Simulation summary

aluminum carbide Al2C (P6_3/mmc, #194), zinc at the aluminum position, 1 in 36 by optB88-vdW (remark: doubtful: it includes the strain energy of another functional's geometry) => substitution energy 1.20 eV
MgZrRhCu (F-43m), Sc substituting for Zr, 1 in 8 by DFT (PBEsol) => substitution energy -0.22 eV
titanium iridium silicide TiIrSi (Pnma, #62), tungsten at the titanium position, 1 in 8 by r2SCAN+SOC (remark: doubtful: it includes the strain energy of another functional's geometry) => substitution energy 1.78 eV
mcbirneyite (copper(II) orthovanadate), phosphorus at the oxygen position (site 2 of 4), 1 in 16 by DFT (PBEsol) => substitution energy 2.28 eV
platinous sulfide (P4_2/m, #84), magnesium at the platinum position (site 3 of 3), 1 in 16 by rVV10 (remark: doubtful: it includes the strain energy of another functional's geometry) => substitution energy -1.84 eV
strontium titanium fluoride SrTiF5 (C2/c, #15), lead at the titanium position, 1 in 4 by HSE06 hybrid DFT (remark: doubtful: it includes the strain energy of another functional's geometry) => substitution energy 5.04 eV
tetragonal yttrium dicarbide, germanium at the carbon position, 1 in 16 by r2SCAN meta-GGA => substitution energy 2.25 eV
beta-indium(II) selenide, cadmium at the selenium position, 1 in 16 by PET-OMat-S+D3(BJ) (machine-learned potential) => substitution energy 2.46 eV
zinc-blende beryllium telluride, chlorine at the tellurium position, 1 in 27 by PET-OMat-S (machine-learned potential) => substitution energy 0.40 eV
Na2ScO6I (R-3, #148), bromine at the iodine position, 1 in 4 by HSE06 hybrid DFT => substitution energy 5.09 eV
Rb2GeCl4Br2 (I4/mmm, #139), selenium at the chlorine position, 1 in 16 by DFT (PBEsol) => substitution energy 2.46 eV
intermetallic IrSn (P-3m1, #164), tantalum at the tin position, 1 in 18 by DFT (PBEsol) => substitution energy 0.09 eV
Y3BiO3 (P-1), S substituting for O (site 3 of 3), 1 in 12 by r2SCAN+rVV10 => substitution energy 2.68 eV
Ti2IrRhCo2Al2 (P-4m2), Cu substituting for Co (site 1 of 2), 1 in 8 by DFT (PBEsol) => substitution energy 0.55 eV
Nb3Te (Pm-3n), Re substituting for Nb, 1 in 24 by PET-MAD-S 1.6 (machine-learned potential) => substitution energy 1.48 eV
fluorite-type PtSn2, lead at the tin position, 1 in 16 by PET-OMAD-S (machine-learned potential) => substitution energy 0.51 eV
CrZnSF5 (P1, #1), mercury at the zinc position (4-fold site), 1 in 4 by r2SCAN meta-GGA => substitution energy 2.44 eV
CuAl2-type Ta2Ni (I4/mcm), As substituting for Ni, 1 in 8 by HSE06 hybrid DFT (remark: doubtful: it includes the strain energy of another functional's geometry) => substitution energy -1.56 eV
Pb6Se5Te (P-3m1), Na substituting for Pb (site 1 of 3), 1 in 18 by optB88-vdW (remark: doubtful: it includes the strain energy of another functional's geometry) => substitution energy -0.53 eV
disodium acetylide (Immm, #71), magnesium at the sodium position, 1 in 16 by r2SCAN+D3(BJ)-ATM => substitution energy 1.10 eV
intermetallic CaLaAuZn (F-43m, #216), silver at the gold position, 1 in 8 by HSE06 hybrid DFT => substitution energy 0.96 eV
Sr3Mg2In9 (C2/m), Si substituting for In (8-fold site), 1 in 18 by r2SCAN meta-GGA => substitution energy 1.08 eV
L12 NbRu3 (Pm-3m), W substituting for Nb, 1 in 8 by r2SCAN+rVV10 => substitution energy 0.49 eV
kesterite copper zinc tin selenide (I-4, #82), antimony at the copper position (site 1 of 2), 1 in 8 by r2SCAN+D3(BJ)+SOC (remark: doubtful: it includes the strain energy of another functional's geometry) => substitution energy 2.91 eV
melilite-type Eu2MgSi2O7, yttrium at the europium position, 1 in 8 by SevenNet-l3i5 (machine-learned potential) => substitution energy 0.53 eV
scandium titanium nitride Sc2TiN3 (I4/mmm, #139), boron at the nitrogen position (next to 5 Sc and 1 Ti), 1 in 15 by SCAN+rVV10 => substitution energy 4.88 eV
Na2AgSbBr6 (R3), S substituting for Br (site 1 of 2), 1 in 24 by DFT-LDA (remark: doubtful: it includes the strain energy of another functional's geometry) => substitution energy 1.78 eV
2H-gallium monoarsenide, tantalum at the gallium position, 1 in 24 by r2SCAN+D3(BJ)-ATM => substitution energy 2.36 eV
2H-BaNiO3 (P63/mmc), Mo substituting for Ni, 1 in 6 by r2SCAN+rVV10 => substitution energy -3.80 eV
titanium manganese sulfide TiMn2S6 (P-3m1, #164), chlorine at the sulfur position (site 2 of 3), 1 in 24 by PET-OMat-S (machine-learned potential) (remark: doubtful: it includes the strain energy of another functional's geometry) => substitution energy -0.67 eV
Ni3Si (Pm-3m), Ti substituting for Ni, 1 in 24 by MACE-MPA-0 (machine-learned potential) => substitution energy -0.33 eV
barium palladium antimonide BaPd6Sb4 (P-6m2, #187), cadmium at the antimony position (9-fold site), 1 in 12 by r2SCAN+SOC => substitution energy 0.43 eV